DFT results

## low-density amorphous InGaZnO4 (5.53 g/cm³), Zn atom (with a share of the trapped electrons; neighbours O at 1.98, 2.05 and 2.07 Å; nearest metal In at 2.57 Å; 2.03 Å from the defect) at an O vacancy (charge 0; the missing O was bonded to 3 In and 1 Zn; nearest metals In at 1.7 Å, Zn at 2.0 Å, In at 2.5 Å, In at 2.9 Å and In at 2.9 Å)
r2SCAN results
remark: such values missed their lab check; a learned potential made the glass
⁶⁷Zn NMR quadrupolar coupling parameter C_Q: 16.3 MHz
quadrupole asymmetry parameter η: 0.39

## the reaction CH2CHCCH2O* + O* → CHCHCCH2O* + OH* on Ru(10-11)
optB88-vdW//rev-vdW-DF2 results
remark: the same calculation in rev-vdW-DF2 missed its lab check
activation barrier with respect to the separately adsorbed reactants: 1.27 eV

## α-quartz SiO2, substitutional nitrogen on the oxygen site (NO), charge 0, spin 1/2, about C1 symmetry, nucleus: O with 2 Si at 1.61 Å, 2.79 Å from the atom with the most spin
r²SCAN on HSE06 geometries results
electric quadrupole interaction constant eQV_zz/h of O-17: -5.08 MHz
local spin population from Voronoi analysis: 0.002 electrons